According to HSE06, GaInO$_{6}$Sc$_{2}$ (#8) (Cm ordering, 57% unlike pairs) (remark: doubtful: it includes the strain energy of another functional's geometry) has an energy relative to the Cm ordering with 29% unlike pairs of -32.32 meV/atom.